Formula	Symmetry	Theory	Formation enthalpy [eV/atom]
NbWV2Ge2	P4mm	optB88-vdW	-0.1